First-principles data

C15H17FN2O2 (P-1) by r2SCAN+rVV10 → average Bader charge of C 0.27 e, average Bader charge of H 0.05 e, average Bader charge of O -1.20 e, average Bader charge of N -0.90 e, average Bader charge of F -0.69 e